Compound & Space group & Method & Heat of formation [eV/atom] \\
\hline
Pb8Mg2Te5SSe4 & Amm2 & r2SCAN & -0.65 \\